Calculated properties

crystal & symmetry & case & theory & remark & result \\
\hline
SnNa$_2$Br$_3$I$_3$ & No. 42 & - & DFT (LDA) & doubtful: it relaxed to a cell whose proportions differ from the given one's by over 8% & hole effective mass (harmonic mean over directions) 0.658 m_e \\
Zr$_2$GeSiO$_8$ & No. 82 & biaxially strained by +2% in the (100) plane & DFT-PBEsol & - & hole effective mass (harmonic mean over directions) 1.448 m_e \\
ScIn3O6 & R3 & +2% uniaxial strain along [11-20] & DFT-PBEsol & doubtful & hole effective mass (harmonic mean over directions) 1.905 m_e \\
Hf$_2$ScNaO$_6$ & No. 38 & - & DFT-PBE & doubtful & hole effective mass (harmonic mean over directions) 1.805 m_e \\
AlScY$_2$O$_6$ & No. 187 & under an applied pressure of 3 GPa & MS2 & - & hole effective mass (harmonic mean over directions) 1.413 m_e \\
Al2ScN3 & P3m1 & +4.5% uniaxial strain along [1-100] & vdW-DF2 & doubtful & hole effective mass (harmonic mean over directions) 2.453 m_e \\
Al$_2$Ga$_2$SbPAs$_2$ & No. 40 & - & TPSS & - & hole effective mass (harmonic mean over directions) 0.182 m_e \\
rhombohedral yttrium oxyfluoride & - & biaxially strained by +2.4% in the (0001) plane & mBJ & - & hole effective mass (harmonic mean over directions) 2.801 m_e \\
ordered Ge$_{0.25}$Si$_{0.75}$ & No. 160 & - & DFT-PBEsol & - & hole effective mass (harmonic mean over directions) 0.182 m_e \\
La$_3$CaAs$_3$S & No. 187 & - & RPBE & - & hole effective mass (harmonic mean over directions) 0.338 m_e \\
tetragonal perovskite strontium hafnate & - & - & DFT-PBE & doubtful & hole effective mass (harmonic mean over directions) 2.592 m_e \\
InScY$_6$N$_8$ & No. 12 & uniaxial strain ∥ [001]: +0.75% & DFT-PBE & - & hole effective mass (harmonic mean over directions) 0.505 m_e; strain energy per atom 0.605 meV atom⁻¹; uniaxial stress σ (positive in tension) 1.935 GPa \\
ordered WSe$_{1.5}$Te$_{0.5}$ & No. 156 & under an applied pressure of 4 GPa & rev-vdW-DF2 & - & hole effective mass (harmonic mean over directions) 0.884 m_e \\
SnGeSi$_4$ & No. 156 & - & DFT (r2SCAN) & - & hole effective mass (harmonic mean over directions) 0.171 m_e; Voigt–Reuss–Hill shear modulus 55.29 GPa; Young's modulus (Voigt–Reuss–Hill average) 134.4 GPa; single-crystal elastic constant C11 158.0 GPa; single-crystal elastic constant C12 41.21 GPa \\
AlGa$_5$N$_6$ & No. 156 & biaxially strained by -0.5% in the (0001) plane & DFT-PBEsol & - & hole effective mass (harmonic mean over directions) 0.519 m_e; strain energy per atom 0.753 meV atom⁻¹; average of the two in-plane principal stresses (tension taken as positive) -2.203 GPa \\
ordered W$_{0.5}$Mo$_{0.5}$Se$_2$ & - & freestanding sheet, biaxial strain ε$_∥$ = +3% & rSCAN & - & hole effective mass (harmonic mean over directions) 2.016 m_e; strain energy per atom 24.39 meV atom⁻¹; average in-plane stress (tensile positive) 4.009 N/m \\
Rb$_2$N$_2$O$_3$Se$_2$S & No. 6 & biaxially strained by +1.6% in the (001) plane & DFT-PBEsol & doubtful & hole effective mass (harmonic mean over directions) 3.354 m_e \\
SnSi$_2$O$_6$ & No. 21 & constrained to the GeSi$_2$O$_6$ lattice & DFT-PBE & doubtful & hole effective mass (harmonic mean over directions) 2.087 m_e \\
Mo$_2$W$_2$Se$_3$Te$_5$ & No. 156 & uniaxially strained by +2% along [0001], zero transverse strain & GLLB-SC & - & hole effective mass (harmonic mean over directions) 0.717 m_e \\
lithium orthotellurate & No. 148 & +3.6% equibiaxial strain in (0001), other strain components zero & DFT-PBE & doubtful & hole effective mass (harmonic mean over directions) 6.364 m_e; strain energy per atom 13.03 meV atom⁻¹ \\
Sn$_2$AlCuP$_4$ & No. 82 & - & DFT-PBE & - & hole effective mass (harmonic mean over directions) 0.163 m_e \\
Mg2C & Fm-3m & -3.6% uniaxial strain along [001], other dimensions held & r²SCAN+D4 & - & hole effective mass (harmonic mean over directions) 0.432 m_e; strain energy per atom 17.26 meV atom⁻¹; uniaxial stress σ (positive in tension) -11.94 GPa \\
Mg$_2$GeSiO$_6$ & No. 146 & -3.6% equibiaxial strain in (0001), other strain components zero & DFT-PBEsol & - & hole effective mass (harmonic mean over directions) 1.605 m_e; strain energy per atom 45.04 meV atom⁻¹; average of the two in-plane principal stresses (tension taken as positive) -22.61 GPa \\
indium(III) bromide & No. 167 & - & PBE+D3(BJ) & - & hole effective mass (harmonic mean over directions) 0.663 m_e \\